First-principles data

crystal & space group & system & theory & nearest-neighbor distance averaged over all atoms [angstrom] & slab thickness d between the centres of the outermost atoms [angstrom] & minimum distance between any two atoms [angstrom] \\
\hline
tetragonal TiHfCN & P4/mmm & (110)-oriented surface, 4.5 Å thick layer & PBE & 2.141 & 2.255 & 2.073 \\